Simulation summary

Within PET-OMat-S (machine-learned potential), neutral antisite Ag on the Sb sublattice in L11 silver antimony ditelluride (28-atom simulation cell, with respect to the elemental phases) is found to have a ΔEf of 0.21 eV.
Neutral Cu at an interstitial site in KMgP (No. 67) (-4.5% biaxial strain in the (110) plane of the ordered structure, 24-atom supercell, referenced to the pure elements) was studied in r2SCAN meta-GGA (remark: doubtful: it includes the strain energy of another functional's geometry), where its ΔEf equals 2.90 eV.
The neutral Al vacancy in AlRe2 (No. 139) (supercell size: 27 atoms, chemical potential limit: Al-rich) was studied in SevenNet-l3i5 (machine-learned potential), where its ΔEf equals 3.19 eV.
The neutral Ge vacancy in CGeSi2 (No. 156) (+2% biaxial strain in the (0001) plane of the ordered structure, 36-atom supercell, referenced to the pure elements) was studied in DFT (PBEsol), where its ΔEf equals 2.77 eV.